First-principles data

According to LDA, TiAlCu6 intermetallic (#25) (remark: doubtful: it includes the strain energy of another functional's geometry) has a mixing energy relative to TiCu3 and AlCu3 in the Pmmn structure of 25.22 meV per atom.
According to SOGGA, Ti3AlCu12 intermetallic (#42) (remark: doubtful: it includes the strain energy of another functional's geometry) has a mixing energy relative to TiCu3 and AlCu3 in the Pmmn structure of 14.24 meV per atom.